When the gas-phase reaction W(CO)5(PF3) → W(CO)4(PF3) + CO is calculated with ωB97M-V//PBE0-D3(BJ) (remark: this method missed its lab check), the Gibbs free energy of reaction at 700 K and 1 bar is 72 kJ mol⁻¹.